Computed values

When a surface Zn atom (bonded to 3 O and F; 1.2 Å below the adsorbate-free surface's top heavy atom; one of 4 alike) beside reacted acetic acid (split into C2H3O2 (on Zn) and H (on F)) on fluorinated wurtzite ZnO(0001), with 5.6 bridging F per nm² (areal coverage of 0.92 per square nanometer) is calculated with r²SCAN ΔSCF on r²SCAN+rVV10 geometries (remark: its lab check passed, but had no case like this; the slab has an unscreened polarization field; other products may be lower), the Zn 2p3/2 XPS shift due to final-state effects, measured from the substrate's own peak is 0.39 eV.